Calculated properties

## BaAl4 (space group I4/mmm), neutral Al vacancy (4-fold site), 45-atom cell
GGA-PBEsol results
density of electronic states g(E) within roughly 0.4 eV on either side of the Fermi level: 0.301 states/eV per atom